Simulation summary

interstitial H near the interface of amorphous La2O3 on amorphous SiO2 (5.5 Å into the amorphous La2O3 from interface 1, bonded to 1 La + 1 O at charge +2, bonded to 4 La at charge -1) was studied in r²SCAN (remark: one site in one model; a metastable level in HSE06; the H stays a proton, with its electrons on the stack's own atoms; not converged with the cell's size; its depth differs with its charge; the same calculation in HSE06 missed its lab check), where its (0/-1) charge transition level above the a-La2O3 VBM equals 1.39 eV.